HfCl4 adsorbed on GaN(10-10), with one OH on each top Ga and one H on each top N, coverage 1.01 per nm², intact by RPBE-D3//r²SCAN+rVV10 (remark: not checked against measurements) -> adsorption energy (negative if bound) -2.03 eV
TaF5 on the hydroxylated (001) facet of anatase-phase TiO2 carrying 4.7 terminal OH groups per nm², coverage 0.78 per nm², intact by ωB97M-V//r²SCAN+rVV10 (remark: not checked against measurements; partly dissociated, with a bond stretched by over 18%; the real surface's reconstruction is left out; counts from the monomer, though the vapour can be largely dimers; a bond of the surface opens) -> adsorption energy (negative if bound) -2.35 eV
Ru(EtCp)(dmpd) adsorbed on Ru(10-15), dmpd: 2,4-dimethylpentadienyl by RPBE//rev-vdW-DF2 (remark: the same calculation in rev-vdW-DF2 missed its lab check) -> adsorption energy E_ads (negative = bound) -1.54 eV, energy of formation from Ru(s), CH4(g) and H2(g) 14.60 eV
HBr/Si(100)-(2×1)-F (one F bonded to each dimer atom), coverage 0.85 per nm², intact by rev-vdW-DF2//r²SCAN+rVV10 (remark: not checked against measurements) -> adsorption energy (negative if bound) -0.17 eV